When C15 LaRu2 (space group Fd-3m, cubic) is calculated with PBE, the spin moment of La is 0.00 μB and the spin moment of Ru is 0.00 μB.

When La5Si3 (space group I4/mcm, tetragonal) is calculated with SCAN, the spin moment of La is 0.39 μB.